amorphous InGaZnO4 with a low mass density of 5.53 g cm⁻³, O atom (bonded to 1 In, 1 Ga and 2 Zn; 3.62 Å from the defect) at interstitial H (charge +1; as a hydroxyl; nearest metals In at 2.5 Å, Zn at 2.6 Å, In at 2.6 Å, Zn at 2.7 Å and Ga at 2.9 Å); r²SCAN (remark: not checked against measurements; a learned potential made the glass; includes a lasting rearrangement of the glass; without the cell's charged background, about 0.2 eV higher per unit of positive charge; with the core hole its sign may differ); initial-state oxygen 1s core-electron binding energy minus its mean value in the film without defects: 0.48 eV; O 1s binding energy shift in the initial-state approximation, relative to the same atom without the defect: 0.07 eV
SiC (space group P63mc), 4H polytype, in shear on (0001) along [2-1-10], other stresses relaxed; PBEsol (remark: not checked against measurements); engineering shear strain γm corresponding to the stress maximum: 29.9 %
amorphous In-Ga-Zn-O (In:Ga:Zn = 2:1:1), O atom (bonded to 3 In and 1 Zn at 2.06 to 2.22 Å), defect-free quenched configuration #7; r2SCAN with semicore states (remark: such values missed their lab check; a learned potential made the glass); nuclear quadrupole coupling constant C_Q of ¹⁷O: 2.95 MHz
gaseous Al(C2H5)2Br; PBE0-D3(BJ); Al-Br bond length (central atom to ligand): 2.274 Å; Al-C bond length (central atom to ligand): 1.953 Å; intrinsic atomic orbital (IAO) charge on the central Al: 1.02 e; Bader atomic charge at the Al centre: 2.27 e
the reaction CH3C(O)2CHC(CH3)O* + O* → CH3C(O)2CHC(CH2)O* + OH* on Ru(10-15); RPBE//rev-vdW-DF2; E_act vs. separately adsorbed reactants: 1.27 eV
amorphous In-Ga-Zn-O (In:Ga:Zn = 2:3:1), Ga atom (neighbours O at 1.81, 1.86, 1.86 and 1.88 Å; nearest metal In at 3.02 Å; 4.84 Å from the defect) at an O vacancy holding two H (charge +1; as H2; the missing O was bonded to 1 In, 2 Ga and 1 Zn; nearest metals Ga at 2.1 Å, Ga at 2.3 Å, In at 2.4 Å, Zn at 2.8 Å and Ga at 3.4 Å); LAK on r2SCAN geometries (remark: a learned potential made the glass; this form is never the stable one in HSE06); s-orbital spin population in the atom's PAW sphere: 0.005 electrons; np↑ − np↓ within the atomic PAW sphere: 0.005 electrons; d contribution to the atomic spin moment inside the PAW sphere: 0.001 electrons
interstitial Si in the Mo(111) subsurface, energetically most favourable site 2.15–4.3 Å into the slab, at 1.9 Si atoms per square nanometre; r2SCAN+rVV10 on rescaled rev-vdW-DF2 geometries (remark: the same calculation in rev-vdW-DF2 missed its lab check on pure metals); absorption energy (Si taken from solid Si, negative if exothermic): 4.94 eV; ΔE relative to on-surface Si: 6.76 eV
Al(CH3)ClF on Al/Ir-terminated IrAl(110); rev-vdW-DF2 (remark: this method missed its lab check on binding energies); adsorption free energy in the harmonic approximation at 200 °C and 10 Pa: -0.68 eV; adsorption free energy in the harmonic approximation at 300 °C and 10 Pa: -0.40 eV; adsorption free energy in the harmonic approximation at 400 °C and 10 Pa: -0.13 eV
InMe3 adsorbed on fluorinated bixbyite Y2O3(111), with 3.1 bridging F per nm², non-dissociative adsorption, θ = 0.52 nm⁻²; r2SCAN+rVV10; surface deformation energy: 0.19 eV; E(adsorbate in adsorbed geometry) − E(relaxed free adsorbate): 0.25 eV; interaction energy of the strained adsorbate and surface in the distortion/interaction analysis: -2.22 eV; nonlocal dispersion component of E_ads: -0.44 eV
peroxide defect formed by hole self-trapping (charge state +2) in amorphous In-Ga-Zn-O (In:Ga:Zn = 1:3:2), residing within a few Å of an O atom with states at the top of the valence band, original first shell: 2 Zn at 1.89 and 1.98 Å, 1 In at 2.04 Å; r²SCAN (remark: a learned potential made the glass; not checked against measurements, and a related check on crystals missed; one site in one model; the holes would rather be in the valence band); (2+/0) defect level below the bottom of the conduction band: 1.64 eV; (2+/0) defect level above the top of the valence band: -0.05 eV
fluorinated alpha-Al2O3(0001), 10.2 F/nm², reaction Al(CO)* + CO(g) → Al(CO)2* at a top Al atom (originally bonded to 3 F and 3 O), on a reconstructed surface, cell area 1.37 nm²; ωB97M-V//r2SCAN+rVV10 (remark: not checked against measurements; a state may be metastable; the starting site has a lower form; the surface has many rebuilt forms, and lower ones may exist); ΔE_uptake of the ligand: 0.09 eV
amorphous Ga-Zn oxide (Ga:Zn = 5:1), O atom (bonded to 3 Ga; 3.37 Å from the defect) at an O vacancy holding two H (charge 0; as two H on metals; the missing O was bonded to 2 Ga and 2 Zn; nearest metals Zn at 1.8 Å, Ga at 2.0 Å, Ga at 2.1 Å, Zn at 2.3 Å and Ga at 3.3 Å); r²SCAN (remark: such values missed their lab check; a learned potential made the glass); nuclear quadrupole coupling constant C_Q of ¹⁷O: 5.77 MHz; ηQ: 0.53
the aqueous cleavage of the Al-N bond of Al(OH)2(H2O)-NHAl(OH)2(H2O) (a cluster model of AlN) by OH⁻, 3 further explicit waters, etchant at 1 mol/L, hydrolysis; LC-ωPBE-D3(BJ)/SMD//B3LYP-D4 (remark: this method missed its lab check; the change with temperature is unreliable; the metal has fewer neighbors than in many solids, so may react far more easily than its film; the metal may hold too few waters; ωB97M-V's barriers on metals are below measured ones; forms with a further bridge, which can be much lower, were left out); common logarithm of the transition-state theory (TST) rate per bond per second in 1 molar etchant at 80 °C: 4.7
gas-phase reaction CH3CH(CH3)NCHCHNC(CH2)CH3 → CH3CHNCHCHNC(CH2)CH3 + CH3; a collision-limit estimate on PBE0-D3(BJ) with Lindemann falloff (remark: not checked against measurements); log10(k_max / s⁻¹) at 300 °C in 100 Pa N2, with k_max an upper bound on the rate constant: -5.9
gas-phase electron-impact dissociative ionization MoOClI + e⁻ → Cl⁺ + MoOI + 2e⁻; PBE0-D3(BJ)//ωB97X-D3(BJ) (remark: not checked against measurements); reaction threshold energy from thermochemistry at 0 K: 17.39 eV
clean Co(0001) surface, reaction Ru(EtCp)2 → C14H17Ru* + H* (by C-H scission; Ru(EtCp)2 = bis(ethylcyclopentadienyl)ruthenium) at a full inhibitor layer of bis(dimethylamino)dimethylsilane (bound by SiMe2(NMe2)2 → SiC6H17N2* + ½ H2; 0.7 per nm²), slab cell with a surface area of 1.47 nm²; rev-vdW-DF2//r2SCAN+rVV10 (remark: not checked against measurements; no path to this product was searched; the inhibitors move aside, over an unknown barrier); reaction energy from the separated reactants to the adsorbed products: -1.90 eV
Sn-doped 3C-SiC (F-43m) with 3.12% of the Si sites substituted (1.5×10²¹ cm⁻³), periodically repeated neutral dopants, lattice constants fixed at the undoped r2SCAN values, no SOC; r²SCAN (remark: not checked against measurements); doped-to-undoped conduction band velocity ratio at the filling level for one electron per dopant, corrected for supercell band folding: 0.99; unfolded CB spectral weight at EF assuming 1 e⁻ per dopant: 97 %; fraction of conduction-band weight on tin at the level one electron per dopant would fill to: 3.2 %; wavefunction weight of the undoped conduction band on the replaced atom, at the nominal Fermi level for one electron per impurity atom: 2.3 %
LuNiP (space group P63/mmc), r2SCAN structure; PBEsol; ρλ along the a axis at constant λ: 16.4 ×10⁻¹⁶ Ω m²; ρ₀λ product along c (constant mean free path approximation): 15.8 ×10⁻¹⁶ Ω m²; resistivity-mean free path product ρλ in the constant-λ approximation (from the orientationally averaged conductivity): 16.2 ×10⁻¹⁶ Ω m²
the reaction CF3C(O)CC(O)O* → CF3C(O)CCO* + O* on Cu(111); harmonic transition-state theory on RPBE//rev-vdW-DF2; log10(kf/s⁻¹) at 200 °C: 9.0; log10(kf/s⁻¹) at 300 °C: 9.7; log10(kf/s⁻¹) at 400 °C: 10.3; log10 of the reverse rate constant in s⁻¹ at 300 °C, per site at unit coverages: 8.3
hydroxylated monoclinic ZrO2(-111) with 4.5 bridging OH nm⁻², reaction O-H* + Ru(EtCp)2 → O-Ru(EtCp)* + EtCpH (Ru(EtCp)2 = bis(ethylcyclopentadienyl)ruthenium) at a full inhibitor layer of acetylacetone (enol) (bound by Hacac + OH* → C5H7O2* + H2O; 3.0 per nm²), less one molecule per cell,, lateral cell area 1.33 nm², under 10 Pa of gas; transition-state theory on optB88-vdW//r2SCAN+rVV10 (remark: not checked against measurements; no saddle was found; the products lie above the transition state; the reference layer relaxed to a lower form; with estimated vibrations); log₁₀ of the net reaction rate per surface site (s⁻¹) at 150 °C, side reactions ignored: -11.4; log₁₀ of the net reaction rate per surface site (s⁻¹) at 250 °C, side reactions ignored: -9.5; log₁₀ of the net reaction rate per surface site (s⁻¹) at 350 °C, side reactions ignored: -8.3
amorphous HfO2 with 6.7 OH per 100 Å² of surface, reaction C4H7O2* + H* → C3H8 + CO2* at a full inhibitor layer of butanoic acid (bound by nPrCOOH + OH* → C4H7O2* + H2O; 5.0 per nm²), slab cell with a surface area of 1.19 nm²; r2SCAN+rVV10 (remark: one patch of a glass that a learned potential made); partial charge of the reacting O atom at the transition state from Bader analysis: -1.26 e; partial charge of the reacting H atom at the transition state from Bader analysis: 0.36 e
gas-phase dissociative ionization e⁻ + La(tBu)Cl2 → La(tBu)Cl⁺ (rearranged) + Cl + 2 e⁻; r2SCAN-D4//ωB97X-D3(BJ) (remark: not checked against measurements); reaction threshold energy from thermochemistry at 0 K: 10.42 eV
amorphous In-Ga-Zn-O (In:Ga:Zn = 1:4:1), Ga atom (bonded to 4 O; 3.39 Å from the defect) at an O vacancy holding one H (charge -1; as H on metal; the missing O was bonded to 3 Ga; nearest metals Ga at 1.8 Å, Ga at 2.0 Å, Ga at 2.3 Å, In at 2.8 Å and Ga at 2.9 Å); HSE06 on r2SCAN geometries (remark: such values missed their lab check; a learned potential made the glass; metals trap two of the electrons, and in HSE06 such forms are almost never as stable as charge +1; includes a lasting rearrangement of the glass); ⁷¹Ga quadrupolar coupling constant C_Q: -24.3 MHz
gaseous ZrCp(NH2), name: amido(cyclopentadienyl)zirconium; r2SCAN-D4//ωB97X-D3(BJ) (remark: not checked against measurements); first vertical ionization energy: 5.87 eV; IP_ad: 5.82 eV; EA_vert: 0.33 eV